{"formula": "Mo2C", "sg": "Pbcn", "case": "Zn migration by the vacancy mechanism, on Mo's site, paired with a vacancy of Mo, axes a < c < b, rich limits set by the pure elements or spontaneous vacancies, ignoring other compounds", "xc": "DFT (r2SCAN)", "remark": "this method missed its lab check; diffusion in real samples may be far faster", "activation energy of diffusion with equilibrium vacancies, Mo-rich [eV]": 5.03, "activation energy of diffusion with equilibrium vacancies, C-rich [eV]": 4.77}
{"formula": "α-aluminum oxide", "sg": "#167", "case": "gallium–carbon complex (Ga_{Al}–C_{O}), charge +3, spin 1/2, about C1 symmetry, nucleus: O with 4 Al at 1.85 to 2.01 Å, 2.49 Å from the atom with the most spin", "xc": "PBEsol on HSE06 geometries", "¹⁷O A_iso [MHz]": -14.0, "¹⁷O anisotropic hfi parameter (A∥ − a)/2 [MHz]": -7.39, "¹⁷O CQ [MHz]": 2.65, "integrated spin magnetization in the atom's Voronoi volume [electrons]": 0.046}
{"formula": "Ge(100)-2×1 saturated with one OH and one H per dimer (OH groups aligned on one side of the row)", "case": "band of the antisymmetric deformation of CH3 bonded to N (mixed with the antisymmetric deformation of CH3 bonded to C; scissor of CH2 bonded to C and N; 6 modes per cell) at the reacting site after the step O-H* + Hf(NEtMe)4 → O-Hf(NEtMe)3* + HNEtMe, A_cell = 1.3 nm²", "xc": "rev-vdW-DF2", "remark": "not checked against measurements; the product may have lower forms", "infrared intensity per cell for polarization perpendicular to the surface [km/mol]": 9.5}
{"formula": "amorphous indium gallium oxide with an atomic In:Ga ratio of 1:2", "case": "O atom (neighbours Ga at 1.81 Å (which has 5 O), Ga at 1.87 Å (5 O), In at 2.05 Å (7 O)), quenched structure 1, no defects, broadening of 1 eV, energy axis shifted so the ZnO peak matches experiment", "xc": "r2SCAN with half a core hole", "remark": "not checked against measurements; a learned potential made the glass", "absolute height of the 1st of 3 peaks in the oxygen K-edge absorption spectrum [Mb]": 1.05, "oxygen K-edge photoabsorption cross section at peak 2 of 3 [Mb]": 0.98, "maximum cross-section of the 3rd of 3 peaks in the O K-edge absorption spectrum [Mb]": 0.85}
{"formula": "Ru2Al3", "sg": "I4/mmm", "case": "K migration by the vacancy mechanism, on Ru's site, paired with a vacancy of Ru", "xc": "RPBE on r2SCAN geometries", "remark": "the same calculation in r2SCAN missed its lab check; may not be converged with the cell's size", "extrinsic diffusion activation energy (fixed vacancy concentration) [eV]": 2.06}
{"formula": "clean GaAs(110)", "case": "reaction AlMe3 → AlMe2* + Me* (dissociative adsorption), lateral cell area of 1.35 nm²", "xc": "HSE06-D3(BJ)//r2SCAN+rVV10", "remark": "r2SCAN+rVV10 missed its lab check on barriers", "activation energy from the adsorbed state [eV]": 0.26, "TS energy vs. separated reactants [eV]": -1.17, "barrier for the reverse reaction [eV]": 0.39}
{"formula": "amorphous gallium zinc oxide with an atomic Ga:Zn ratio of 2:1", "case": "O atom (bonded to 2 Ga and 1 Zn at 1.84 to 1.94 Å), non-defective cell, melt-quench realization 3", "xc": "LAK on r2SCAN geometries", "remark": "such values missed their lab check; a learned potential made the glass", "¹⁷O quadrupolar coupling constant C_Q [MHz]": 5.80}
{"formula": "AlN(10-10), with one F on each top Al and one H on each top N", "case": "surface F atom (bonded to Si of the adsorbate; accepting an H bond from N; 0.9 Å above the adsorbate-free surface's top heavy atom) beside reacted SiH2Cl2 (split into ClFH2Si (with F from the slab, with no bond to the surface) and Cl (on Al)), surface coverage 1.08 nm⁻²", "xc": "r2SCAN ΔSCF on r2SCAN+rVV10 geometries", "remark": "its lab check passed, but had no case like this; other products may be lower", "F 1s binding energy (referenced to the vacuum level of the adsorbate-free surface, calibrated to one measured line) [eV]": 692.96}
{"formula": "Br2-induced oxidation in water of the Zn–S linkage in a Zn(OH)(H2O)2–SH cluster representing ZnS", "case": "extra explicit H2O: 3, etchant: 1 mol/L, reaction type: multistep oxidation", "xc": "ωB97M-V/SMD//B3LYP-D4", "remark": "this method missed its lab check; the metal has fewer neighbors than in many solids, so may react far more easily than its film; the metal may hold too few waters; ωB97M-V's barriers on metals are below measured ones", "contribution of the gas-phase electronic energy to Δ‡G at T = 25 °C [kJ/mol]": 102.8, "continuum solvation component of the Gibbs free energy barrier at 25 °C [kJ/mol]": -55.9, "ΔZPE‡ at 25 °C [kJ/mol]": -0.1, "thermal correction to ΔH‡ at 25 °C (ZPE not included) [kJ/mol]": -3.3, "−TΔS contribution to ΔG‡ at 25 °C [kJ/mol]": 6.5}
{"formula": "hydrolysis of the B-O bond in B(OH)2-OSi(OH)3 (a borosilicate glass cluster model) by water in aqueous solution", "case": "associative pathway in pure water, 4 extra explicit H2O", "xc": "ωB97M-V/SMD//B3LYP-D4", "remark": "this method missed its lab check", "reactant complex (RC) electronic energy relative to infinitely separated reactants [kJ/mol]": -56.3, "relative electronic energy of TS1 (B–O bond forming, separated reactants = 0) [kJ/mol]": -31.9, "electronic energy of adduct IM1 with respect to the separated reactants [kJ/mol]": -45.7, "ΔE_elec of the H-transfer transition state TS2 vs. separated reactants [kJ/mol]": -22.7, "ΔEel(separated reactants → adduct IM2) [kJ/mol]": -22.5, "TS3 ΔEel vs. isolated reactants (B-O breaking, 2 H transfers) [kJ/mol]": -5.3}
{"formula": "an adatom of N on free-standing monolayer 1T-SnSe2", "xc": "hybrid DFT (HSE06)", "remark": "the same atoms are lower as another defect; not checked against measurements", "E_form (neutral, from N2 gas) [eV]": 3.12}
{"formula": "In-Ga-Zn oxide (amorphous, 1:4:1 metal atomic ratio)", "case": "O atom (bonded to 1 In, 1 Ga and 1 Zn; 2.89 Å from the defect) at an O vacancy (charge 0; the missing O was bonded to 1 In, 1 Ga and 2 Zn; nearest metals Zn at 1.7 Å, In at 1.7 Å, Zn at 1.8 Å, Ga at 2.4 Å and Ga at 3.6 Å)", "xc": "HSE06 on r2SCAN geometries", "remark": "such values missed their lab check; a learned potential made the glass", "¹⁷O quadrupolar coupling constant C_Q [MHz]": 4.31}